Simulation summary

| compound | case | theory | remark | ¹⁷O quadrupolar coupling constant C_Q [MHz] |
|---|---|---|---|---|
| amorphous InGaZnO4 of low density (5.24 g/cm³) | O atom (bonded to 2 In and 1 Ga at 1.83 to 2.15 Å), defect-free, quenched sample 1 | r2SCAN with semicore states | such values missed their lab check; a learned potential made the glass | 5.04 |